[LAK + Landauer transport] interstitial O at the asymmetric 35.4° grain boundary (1 -4 1)/(-11 -4 5) (Σ27) in bcc Mo, site ranked 18 of 87 from the most stable by a learned potential, 0.79 solute atoms per nm² (remark: the same calculation in r2SCAN missed its lab check on pure metals' clean boundaries; the solute changed the boundary's structure): ΔγGB (specific resistance change from the clean GB) = 0.128 fΩ m², RA product = 1.12 fΩ m², mean probability of electron backscattering into the (1 -4 1) grain for incidence from that grain = 57.3 %, mean probability of electron backscattering into the (-11 -4 5) grain for incidence from that grain = 56.5 %, Landauer conductance divided by cross-sectional area = 0.5063 ×10¹⁵ S/m²
[PBEsol + Landauer transport] O at the Σ17 (410)[001] symmetric tilt grain boundary in fcc Cu, interstitial solute, N/A = 1.26 nm⁻² (remark: the same calculation in r2SCAN missed its lab check on pure metals' clean boundaries; may not be converged): ΔγGB (specific resistance change from the clean GB) = 0.136 fΩ m², RA product = 0.264 fΩ m², mean electron reflection probability = 23.1 %, Landauer conductance divided by cross-sectional area = 0.8751 ×10¹⁵ S/m²